DFT results

With Stillinger-Weber (force field), we obtain for Cd₂Zn₃Se₃Te₂ [R3m, no. 160] an average volume per atom of 26.8 Å³/atom.

Calculations on Zr4Ir4FeCoNi2Al4 [I-42m] (+3% biaxial strain in the (001) plane) with GGA-PBEsol yield an average volume per atom of 15.1 Å³/atom.